HSEsol predicts that a (110) slab of Co2Ni3 in No. 139 (3.4 Å slab) (remark: doubtful: the run may have ended in a false, metastable or unconverged electronic or spin state) has a near-Fermi-level density of states (DOS, window half-width ≈ 0.2 eV) of 0.258 states/eV per atom, a degree of spin polarisation around EF of 8.13 % and a highest spin magnetic moment among all atomic sites of 2.202 Bohr magnetons.